Formula; Space group; Case; Method; Remark; Calculated VBM–CBM gap [eV]; lab value
ordered Ge6.5Si0.5C; Cm; -3% axial strain along [001] at fixed cross-section; HISS; doubtful: the k-points may have missed a band edge, or a crossing of bands; 0.16; -
Rb2Si3Te5; C2/m; -; N12; -; 0.00; -
La3Cu2Zn4; C2/m; -; HISS; -; 0.00; -
NaRuBiSbO6; R3; +1.2% (0001) biaxial strain; HSE; -; 0.00; -
Mn2Al2Si; P-3m1; -; LDA; -; 0.00; -
D019 Fe3Ge; P6_3/mmc; +1.2% [0001] uniaxial strain; LDA; -; 0.00; -
Ta2O5; C2/m; -; DD-r2SCANH; -; 5.97; Ta2O5 (phase not stated): band gap 3.9 eV
zinc blende ZnTe; -; sheared by +2.4% between the [110] and [001] axes; r²SCAN; -; 1.71; unstrained ZnTe (cubic, F-43m): band gap 2.25 eV (300 K)